When Ti substituting for Sc in Ra2ScSbO6 (Fm-3m) (1 in 4) is calculated with DFT-r2SCAN, the substitution energy is 2.85 eV.
We ran r²SCAN-L on the neutral point defect Au$_{Zn}$ (site 3 of 4) in Mg$_{3}$AuZn$_{8}$ (#8) (pure-element reservoirs, 36-atom supercell) (remark: doubtful: it includes the strain energy of another functional's geometry) and found that its E$_{f}$ is -0.60 eV.